Calculated properties

Calculations on UCoP2 in P4/nmm, no. 129 with HSE06 yield a net moment of 0.66 μB/atom. Calculations on MnPt2Co3 in C2/m, no. 12 (uniaxial strain ∥ [010]: +1.5%, transverse dimensions constant) with HISS yield a net moment of 1.84 μB/atom. Calculations on Mn2CoInN in P4/mmm, no. 123 (+2% biaxial strain in (001), no Poisson relaxation) with r²SCAN yield a net moment of 1.45 μB/atom. Calculations on ZrFeOs2B2 in Cmmm, no. 65 (spin-parallel state) with HSE06 yield a net moment of 0.44 μB/atom. Calculations on Fe7Co2Al3 in Cm, no. 8 with PBEsol yield a net moment of 1.35 μB/atom. Calculations on Cr4Zn2CP in P-3m1, no. 164 with PBEsol (remark: doubtful) yield a net moment of 0.03 μB/atom. Calculations on RuIr3Co4 in C2/m, no. 12 (spiral order, spins rotating in 120° steps) with AM05 yield a net moment of 0.00 μB/atom. Calculations on ZrTiVS6 in Cm, no. 8 with r²SCAN+D3(BJ) yield a net moment of 0.11 μB/atom.